r2SCAN gives CeAuCd (P-62m) a Ce 5d projected DOS at the Fermi level (states/eV per Ce atom) of 1.15, a Ce 4f projected DOS at the Fermi level (states/eV per Ce atom) of 0.55, an Au 5d projected DOS at the Fermi level (states/eV per Au atom) of 0.048 and a Cd 4d projected DOS at the Fermi level (states/eV per Cd atom) of 0.009.
r²SCAN+rVV10 gives B1 lanthanum bismuthide a La 5d projected DOS at the Fermi level (states/eV per La atom) of 0.070, a La 4f projected DOS at the Fermi level (states/eV per La atom) of 0.020, a Bi 6s projected DOS at the Fermi level (states/eV per Bi atom) of 0.00 and a Bi 6p projected DOS at the Fermi level (states/eV per Bi atom) of 0.063.
r2SCAN gives CeUSbN2 (I4mm) a Ce 5d projected DOS at the Fermi level (states/eV per Ce atom) of 0.009, a Ce 4f projected DOS at the Fermi level (states/eV per Ce atom) of 0.12, a U 6d projected DOS at the Fermi level (states/eV per U atom) of 0.007, a U 5f projected DOS at the Fermi level (states/eV per U atom) of 0.078, a Sb 5s projected DOS at the Fermi level (states/eV per Sb atom) of 0.002 and a Sb 5p projected DOS at the Fermi level (states/eV per Sb atom) of 0.049.
r2SCAN gives LaTaNbRu2 (I-4m2) a La 5d projected DOS at the Fermi level (states/eV per La atom) of 0.68, a La 4f projected DOS at the Fermi level (states/eV per La atom) of 0.066, a Ta 5d projected DOS at the Fermi level (states/eV per Ta atom) of 0.79, a Nb 4d projected DOS at the Fermi level (states/eV per Nb atom) of 0.85 and a Ru 4d projected DOS at the Fermi level (states/eV per Ru atom) of 0.39.
r2SCAN gives CrV2Te4 (C2/m) a Cr 3d projected DOS at the Fermi level (states/eV per Cr atom) of 0.48, a V 3d projected DOS at the Fermi level (states/eV per V atom) of 0.74, a Te 5s projected DOS at the Fermi level (states/eV per Te atom) of 0.022 and a Te 5p projected DOS at the Fermi level (states/eV per Te atom) of 0.14.
r2SCAN gives Co3Ni (P4/mmm) a Co 3d projected DOS at the Fermi level (states/eV per Co atom) of 0.64 and a Ni 3d projected DOS at the Fermi level (states/eV per Ni atom) of 0.63.
r2SCAN predicts that Zr5Ga3 (P63/mcm) has a Zr 4d projected DOS at the Fermi level (states/eV per Zr atom) of 0.88, a Ga 4s projected DOS at the Fermi level (states/eV per Ga atom) of 0.007 and a Ga 4p projected DOS at the Fermi level (states/eV per Ga atom) of 0.15.
r2SCAN gives Sc4NCl5 (C2/m) a Sc 3d projected DOS at the Fermi level (states/eV per Sc atom) of 0.32, a N 2p projected DOS at the Fermi level (states/eV per N atom) of 0.011 and a Cl 3p projected DOS at the Fermi level (states/eV per Cl atom) of 0.011.
r2SCAN predicts that Mg8GaAl2 (Immm) has a Ga 4s projected DOS at the Fermi level (states/eV per Ga atom) of 0.057, a Ga 4p projected DOS at the Fermi level (states/eV per Ga atom) of 0.43 and an Al 3p projected DOS at the Fermi level (states/eV per Al atom) of 0.47.
r2SCAN predicts that Au6Sn12Ge (R-3) has an Au 5d projected DOS at the Fermi level (states/eV per Au atom) of 0.078, a Sn 5s projected DOS at the Fermi level (states/eV per Sn atom) of 0.075, a Sn 5p projected DOS at the Fermi level (states/eV per Sn atom) of 0.34, a Ge 4s projected DOS at the Fermi level (states/eV per Ge atom) of 0.043 and a Ge 4p projected DOS at the Fermi level (states/eV per Ge atom) of 0.22.
r2SCAN predicts that CsCl-type LaIn (Pm-3m) has a La 5d projected DOS at the Fermi level (states/eV per La atom) of 0.56, a La 4f projected DOS at the Fermi level (states/eV per La atom) of 0.052, an In 5s projected DOS at the Fermi level (states/eV per In atom) of 0.034 and an In 5p projected DOS at the Fermi level (states/eV per In atom) of 0.18.
r2SCAN gives RhPdGe (F-43m) a Rh 4d projected DOS at the Fermi level (states/eV per Rh atom) of 0.65, a Pd 4d projected DOS at the Fermi level (states/eV per Pd atom) of 0.26, a Ge 4s projected DOS at the Fermi level (states/eV per Ge atom) of 0.053 and a Ge 4p projected DOS at the Fermi level (states/eV per Ge atom) of 0.21.
r2SCAN predicts that Na3Mn2ScSe6 (C2/m) has a Mn 3d projected DOS at the Fermi level (states/eV per Mn atom) of 0.54, a Sc 3d projected DOS at the Fermi level (states/eV per Sc atom) of 0.11 and a Se 4p projected DOS at the Fermi level (states/eV per Se atom) of 0.52.
r2SCAN predicts that GdIr2 (Fd-3m) has a Gd 5d projected DOS at the Fermi level (states/eV per Gd atom) of 0.28, a Gd 4f projected DOS at the Fermi level (states/eV per Gd atom) of 0.016 and an Ir 5d projected DOS at the Fermi level (states/eV per Ir atom) of 0.48.
r2SCAN predicts that Ca2Pd5Zn5 (Pmmm) has a Ca 3d projected DOS at the Fermi level (states/eV per Ca atom) of 0.30, a Pd 4d projected DOS at the Fermi level (states/eV per Pd atom) of 0.14 and a Zn 3d projected DOS at the Fermi level (states/eV per Zn atom) of 0.008.
r2SCAN gives Mn3RhAl4 (P2/m) a Mn 3d projected DOS at the Fermi level (states/eV per Mn atom) of 0.72, a Rh 4d projected DOS at the Fermi level (states/eV per Rh atom) of 0.43 and an Al 3p projected DOS at the Fermi level (states/eV per Al atom) of 0.25.
r2SCAN gives PdAg6Zn10 (P-31m) a Pd 4d projected DOS at the Fermi level (states/eV per Pd atom) of 0.12, an Ag 4d projected DOS at the Fermi level (states/eV per Ag atom) of 0.030 and a Zn 3d projected DOS at the Fermi level (states/eV per Zn atom) of 0.004.
r²SCAN+rVV10 gives PdPtBi4 (P4/mmm) a Pd 4d projected DOS at the Fermi level (states/eV per Pd atom) of 0.19, a Pt 5d projected DOS at the Fermi level (states/eV per Pt atom) of 0.21, a Bi 6s projected DOS at the Fermi level (states/eV per Bi atom) of 0.048 and a Bi 6p projected DOS at the Fermi level (states/eV per Bi atom) of 0.31.
r2SCAN predicts that Ag4Au2Bi3 (C2/m) has an Ag 4d projected DOS at the Fermi level (states/eV per Ag atom) of 0.055, an Au 5d projected DOS at the Fermi level (states/eV per Au atom) of 0.088, a Bi 6s projected DOS at the Fermi level (states/eV per Bi atom) of 0.021 and a Bi 6p projected DOS at the Fermi level (states/eV per Bi atom) of 0.65.
r2SCAN gives LaNiGe2 (Cmmm) a La 5d projected DOS at the Fermi level (states/eV per La atom) of 0.44, a La 4f projected DOS at the Fermi level (states/eV per La atom) of 0.078, a Ni 3d projected DOS at the Fermi level (states/eV per Ni atom) of 0.66, a Ge 4s projected DOS at the Fermi level (states/eV per Ge atom) of 0.047 and a Ge 4p projected DOS at the Fermi level (states/eV per Ge atom) of 0.25.
r2SCAN gives Ti5AuAl2 (I4/mmm) a Ti 3d projected DOS at the Fermi level (states/eV per Ti atom) of 0.91, an Au 5d projected DOS at the Fermi level (states/eV per Au atom) of 0.12 and an Al 3p projected DOS at the Fermi level (states/eV per Al atom) of 0.17.
r2SCAN gives Pd5InSe (P4/mmm) a Pd 4d projected DOS at the Fermi level (states/eV per Pd atom) of 0.38, an In 5s projected DOS at the Fermi level (states/eV per In atom) of 0.044, an In 5p projected DOS at the Fermi level (states/eV per In atom) of 0.26 and a Se 4p projected DOS at the Fermi level (states/eV per Se atom) of 0.58.
r2SCAN predicts that La2Ni2InAl (Cm) has a La 5d projected DOS at the Fermi level (states/eV per La atom) of 0.61, a La 4f projected DOS at the Fermi level (states/eV per La atom) of 0.059, a Ni 3d projected DOS at the Fermi level (states/eV per Ni atom) of 0.33, an In 5s projected DOS at the Fermi level (states/eV per In atom) of 0.026, an In 5p projected DOS at the Fermi level (states/eV per In atom) of 0.24 and an Al 3p projected DOS at the Fermi level (states/eV per Al atom) of 0.25.
r2SCAN predicts that Cu2Si (Cmmm) has a Cu 3d projected DOS at the Fermi level (states/eV per Cu atom) of 0.093 and a Si 3p projected DOS at the Fermi level (states/eV per Si atom) of 0.31.